crystal	case	theory	remark	result
bare AlN(10-10)	Cl atom (bonded to Al of the surface) of reacted Cl2 (split into Cl (on Al) and Cl (on N)), coverage 1.08 per nm²	r²SCAN+rVV10	other products may be lower	bond length Cl-Al (to the surface) 2.12 Å; height above the adsorbate-free surface's top heavy atom 2.2 Å
F-43m InSb containing 2.3×10²⁰ cm⁻³ of O_Sb defects (1.56% of Sb sites)	neutral dopants in a periodic supercell, lattice constants fixed at the undoped r2SCAN+rVV10 values, without SOC	LAK on r²SCAN geometries	not checked against measurements	shift of the valence band edge on doping (aligned at the host's cores) -0.031 eV; spectral weight kept by the valence band edge 93 %; share of the valence band edge on O 0.4 %